{"compound": "hexagonal K3Sb", "space_group": "#194", "method": "HSE06@PBE", "computed direct band gap [eV]": 1.006, "expt.": "band gap 1.1 eV (α)"}
{"compound": "orthorhombic TiSi", "space_group": "#65", "system": "at a (100) biaxial strain of +1.2%", "method": "PBEsol", "mean density of states in a window of roughly ±0.4 eV centred on EF [states/eV per atom]": 0.607}